We ran the RPA on the volume (on r²SCAN's orbitals) on Gd2Co7-type La2Co7 and found that its volume by the RPA is 15.50 Å³ per atom.
When Li22Cu4O13 [I4/m] is calculated with the RPA on the volume (on r²SCAN's orbitals), the volume by the RPA is 9.01 Å³ per atom.